Computed values

| crystal | space group | case | theory | remark | result | observed |
|---|---|---|---|---|---|---|
| Tl2Sr2NP | Pmmm | at a pressure of 2 GPa | r2SCAN | - | unit-cell parameter a 4.501 Å; cell parameter along the b axis 4.919 Å; unit-cell edge length c 7.240 Å; density ρ 6.516 g cm⁻³; average nearest-neighbor distance 2.554 Å; min. Sr–1NN distance 2.951 Å | - |
| fcc Ir | Fm-3m | - | PBE | - | unit-cell parameter a 3.872 Å; density ρ 21.99 g cm⁻³; average nearest-neighbor distance 2.738 Å | a = 3.84 Å, density = 22.4 g/cm³ (fcc, 293 K) |
| Sn2CSi | R3m | - | PBE | - | unit-cell parameter a 3.921 Å; unit-cell edge length c 19.70 Å; density ρ 5.270 g cm⁻³; average nearest-neighbor distance 2.172 Å; min. Si–1NN distance 1.897 Å; d_max from Si to its first coordination shell 1.897 Å | - |
| Ti2Pd3Ni3 | P63/mmc | - | PBE | - | unit-cell parameter a 5.377 Å; unit-cell edge length c 8.639 Å | - |
| ordered Hf0.5Zr0.5 | P-6m2 | at a pressure of 1.5 GPa | PBEsol | - | unit-cell parameter a 3.155 Å; unit-cell edge length c 5.050 Å; density ρ 10.29 g cm⁻³; average nearest-neighbor distance 3.113 Å; min. Hf–1NN distance 3.113 Å; d_max from Hf to its first coordination shell 3.155 Å | - |
| Sr2TiSnO6 (strontium titanium tin oxide) | P4/mmm | at a pressure of 8 GPa | r2SCAN | - | unit-cell parameter a 5.562 Å; unit-cell edge length c 3.947 Å; density ρ 5.954 g cm⁻³; average nearest-neighbor distance 2.108 Å; min. Sn–1NN distance 1.973 Å; d_max from Sn to its first coordination shell 2.013 Å | - |
| HgB2TiO6 | R-3 | - | PBEsol | - | unit-cell parameter a 4.844 Å; unit-cell edge length c 15.35 Å; density ρ 5.848 g cm⁻³; average nearest-neighbor distance 1.538 Å; min. B–1NN distance 1.379 Å; d_max from B to its first coordination shell 1.379 Å | - |
| Sr2HfSnO6 (strontium hafnium tin oxide) | I4/m | - | LDA | - | unit-cell parameter a 5.638 Å; unit-cell edge length c 8.158 Å; density ρ 7.280 g cm⁻³; average nearest-neighbor distance 2.143 Å; min. O–1NN distance 2.037 Å; d_max from O to its first coordination shell 2.047 Å | - |
| GeSi2C2 | Imm2 | - | rev-vdW-DF2 | - | unit-cell parameter a 2.938 Å; cell parameter along the b axis 2.939 Å; unit-cell edge length c 31.39 Å; density ρ 3.746 g cm⁻³; average nearest-neighbor distance 1.929 Å | - |
| ordered Sn0.125Ge0.75Si0.125 | P3m1 | - | LDA | - | unit-cell parameter a 4.024 Å; unit-cell edge length c 13.24 Å; density ρ 5.210 g cm⁻³; average nearest-neighbor distance 2.437 Å | - |
| Li2Cd2NAs | R3m | - | PBEsol | - | unit-cell parameter a 4.133 Å; unit-cell edge length c 19.77 Å; density ρ 5.580 g cm⁻³; average nearest-neighbor distance 2.336 Å; min. N–1NN distance 2.090 Å; d_max from N to its first coordination shell 2.485 Å | - |
| Mn2IrCo intermetallic | C2/m | at a pressure of 2.5 GPa | PBEsol | not the ground state | unit-cell parameter a 8.315 Å; cell parameter along the b axis 2.553 Å; unit-cell edge length c 4.311 Å; density ρ 13.32 g cm⁻³; average nearest-neighbor distance 2.439 Å; min. Ir–1NN distance 2.505 Å | - |
| Li2NbBiO6 | R3 | - | PBE | - | unit-cell parameter a 5.404 Å; unit-cell edge length c 14.59 Å; density ρ 5.558 g cm⁻³; average nearest-neighbor distance 2.031 Å | - |
| Pb2CGe | Cm | under biaxial strain of -1% in the (100) plane | PBEsol | - | unit-cell parameter a 13.98 Å; cell parameter along the b axis 3.585 Å; unit-cell edge length c 11.35 Å; density ρ 8.835 g cm⁻³; average nearest-neighbor distance 2.414 Å; min. C–1NN distance 2.235 Å | - |
| InGaAlN3 | P3m1 | - | PBEsol | - | unit-cell parameter a 3.261 Å; unit-cell edge length c 8.066 Å; density ρ 5.670 g cm⁻³; average nearest-neighbor distance 1.941 Å | - |
| Cs2MnW3O12 | R-3m | - | PBE+U | - | unit-cell parameter a 7.377 Å; unit-cell edge length c 17.57 Å | - |